Computed values

β-Si$_{3}$N$_{4}$, substitutional manganese impurity at the silicon site ($\mathrm{Mn_{Si}}$), charge 0, spin 3/2, about Cs symmetry, nucleus: N with 2 Si at 1.75 Å and 1 Mn at 1.80 Å, 1.8 Å from the atom with the most spin; HSE06 hybrid DFT; smallest-magnitude principal value of the ¹⁴N hyperfine tensor: -4.76 MHz; ¹⁴N principal hyperfine coupling constant (middle by magnitude): -5.04 MHz; ¹⁴N HFC tensor principal value of greatest magnitude: -8.20 MHz; core-polarization contribution to the ¹⁴N isotropic hyperfine coupling constant: 0.71 MHz